Computed values

compound  space group  case  theory  remark  N(E) within ~0.4 eV of E<sub>F</sub> [states/eV per atom]
tetragonal titanium tantalum niobium carbide (TiTaNbC<sub>3</sub>)  No. 107  neutral Ti antisite on the Nb site, simulation box of 30 atoms  DFT (PBE)  -  0.325
tungsten(IV) telluride  -  Nb at the W position in a sheet, 25% Nb doping  DFT (PBE)  -  0.294
Cr  Im-3m  -  vdW-DF-cx  doubtful  0.701
ScGaAl2As4  I4/mmm  -  DFT (LDA)  doubtful  0.387
monoclinic Si<sub>7</sub>C  No. 12  neutral vacant Si site (site 1 of 7), simulation box of 32 atoms  DFT (PBEsol)  -  0.151
Ta4NbMoC6  Cm  -  DFT (PBEsol)  -  0.344
tetragonal Si<sub>3</sub>C  No. 115  neutral vacant C site, simulation box of 32 atoms  DFT (PBE)  -  0.237
cubic NbRu<sub>2</sub>Al intermetallic  No. 225  neutral vacant Nb site, simulation box of 32 atoms  DFT (PBEsol)  -  0.455
hexagonal tungsten molybdenum nitride (W<sub>4</sub>MoN<sub>5</sub>)  No. 187  -  TPSS  -  0.551
fluorite-type Al<sub>2</sub>Cu  -  Ge at the Al position, 25% Ge doping  DFT (r2SCAN)  -  0.249
tetragonal WMoGe<sub>2</sub>Si<sub>2</sub>  No. 99  vanadium at the W position, on 1 of 4 sublattice sites  AM05  -  0.244
δ-Pd<sub>2</sub>Al<sub>3</sub>  -  neutral Al antisite on the Pd site, simulation box of 30 atoms  DFT (PBE)  -  0.222
MgCNi3  R-3m  N substituting for C, 1 in 7  DFT (PBE)  doubtful  0.681
Al13Os4  C2/m  Ga substituting for Al (site 7 of 7), 7.69% Ga  DFT (PBE)  -  0.252
YB4  P4/mbm  C substituting for B (site 2 of 3), 1 in 32  DFT (LDA)  -  0.114
triclinic hafnium zirconium titanium nitride (HfZrTi<sub>4</sub>N<sub>6</sub>)  No. 2  neutral O interstitial, simulation box of 24 atoms  r²SCAN+D3(BJ)-ATM  -  0.350
D023 zirconium trialuminide  No. 139  -  DFT (LDA)  -  0.269
C15 HfZn2  Fd-3m  -  DFT (r2SCAN)  -  0.873
monoclinic Ti<sub>5</sub>C<sub>2</sub>N<sub>3</sub>  No. 12  neutral vacant C site, simulation box of 30 atoms  DFT (PBEsol)  -  0.337
TaW5Mo2  Pm  Bi substituting for W (next to 2 Mo and 6 W), 1 in 20  DFT (PBEsol)  -  0.484
1T-titanium(IV) selenide  -  Zr at the Ti position, on 1 of 9 sublattice sites  rev-vdW-DF2  -  0.357
rhombohedral GeSb<sub>2</sub>Se<sub>2</sub>Te<sub>2</sub>  No. 166  -  LAK  -  0.289
Zr6Co4GeSi5  Cm  Sc substituting for Zr (site 6 of 6), 8.33% Sc  DFT (r2SCAN)  -  0.659
orthorhombic Al<sub>4</sub>NAs<sub>2</sub>Sb  No. 25  -  DFT (r2SCAN)  -  0.058